DFT results

Task: estimate the r2SCAN with HSE06 band edges result for interstitial Mg in alpha-Si3N4 (P31c) (remark: a lower state may be missing).
Answer: no-phonon line energy for hole trapping by the defect in charge state 0 4.38 eV, lattice relaxation energy for hole capture by the 0 charge state 1.98 eV, mean phonon energy E$_{ph}$ for capture of a hole by the 0 charge state 71 meV, Huang–Rhys factor (lower bound) for hole capture in the 0 charge state 27.8, classical hole capture barrier (q = 0) 0.72 eV and 300 K emission peak width (FWHM) for capture of a VBM hole by the 0 charge state 0.94 eV

Q: What does hybrid DFT (HSE06) give for Ge on Mo's site in 2H-MoSe2 (P63/mmc)?
A: The no-phonon line energy for hole trapping by the defect in charge state -2 is 0.96 eV, the lattice relaxation energy for hole capture by the -2 charge state is 0.06 eV, the PL peak position for radiative hole capture by the -2 charge state is 0.90 eV and the 300 K emission peak width (FWHM) for capture of a VBM hole by the -2 charge state is 0.13 eV.

Q: What does DD-RSH-CAM give for Pt on Zn's site in wurtzite ZnO (P63mc)?
A: The 0–0 transition energy for electron capture starting from charge state +2 is 2.31 eV, the reorganization energy for electron capture by the q = +2 defect is 1.03 eV, the mean phonon energy E$_{ph}$ for capture of an electron by the +2 charge state is 64 meV, the classical electron capture barrier ΔE$_b$ (initial charge +2) is 0.39 eV, the emission peak energy for radiative electron capture in charge state +2 is 1.27 eV and the emission linewidth at 300 K for electron capture by the +2 charge state is 0.66 eV.

Q: What does r2SCAN with HSE06 band edges give for Bi replacing C (Bi$_{\mathrm{C}}$) in 3C-silicon carbide (F$\bar{4}$3m, no. 216) (remark: this method missed its lab check on levels)?
A: The 0–0 transition energy for electron capture starting from charge state +2 is 1.89 eV, the reorganization energy for electron capture by the q = +2 defect is 0.30 eV, the mean phonon energy E$_{ph}$ for capture of an electron by the +2 charge state is 84 meV, the Huang–Rhys factor (lower bound) for electron capture in the +2 charge state is 3.5, the classical electron capture barrier ΔE$_b$ (initial charge +2) is 2.12 eV and the emission linewidth at 300 K for electron capture by the +2 charge state is 0.39 eV.

Q: What does r2SCAN with HSE06 band edges give for Si in an interstitial position (Si$_{\mathrm{i}}$) in α-quartz germania (remark: a lower state may be missing; an unsure finite-size correction; a charge may not be stable; the guest may have taken a host atom's site)?
A: The 0–0 transition energy for electron capture starting from charge state +3 is 3.82 eV, the reorganization energy for electron capture by the q = +3 defect is 1.01 eV and the emission linewidth at 300 K for electron capture by the +3 charge state is 0.63 eV.

Task: estimate the r2SCAN with HSE06 band edges result for Ti in an interstitial position (Ti$_{\mathrm{i}}$) in 3C-gallium(III) phosphide (remark: a lower state may be missing).
Answer: 0–0 transition energy for electron capture starting from charge state +2 1.66 eV, reorganization energy for electron capture by the q = +2 defect 0.13 eV, mean phonon energy E$_{ph}$ for capture of an electron by the +2 charge state 33 meV, Huang–Rhys factor (lower bound) for electron capture in the +2 charge state 3.9, classical electron capture barrier ΔE$_b$ (initial charge +2) 4.56 eV and emission linewidth at 300 K for electron capture by the +2 charge state 0.20 eV

Task: estimate the r2SCAN+rVV10 with HSE06 band edges result for I replacing S (I$_{\mathrm{S}}$) in 2H-molybdenum disulphide (P6$_3$/mmc, no. 194) (remark: this method missed its lab check on levels).
Answer: no-phonon line energy for hole trapping by the defect in charge state 0 1.06 eV, lattice relaxation energy for hole capture by the 0 charge state 0.05 eV and 300 K emission peak width (FWHM) for capture of a VBM hole by the 0 charge state 0.12 eV

Task: estimate the DD-RSH-CAM result for Ti in an interstitial position (Ti$_{\mathrm{i}}$) in corundum-type gallium(III) oxide (remark: a lower state may be missing; the guest may have taken a host atom's site; this method missed its lab check on levels).
Answer: no-phonon line energy for hole trapping by the defect in charge state +3 4.18 eV, lattice relaxation energy for hole capture by the +3 charge state 1.98 eV, PL peak position for radiative hole capture by the +3 charge state 2.20 eV and 300 K emission peak width (FWHM) for capture of a VBM hole by the +3 charge state 0.88 eV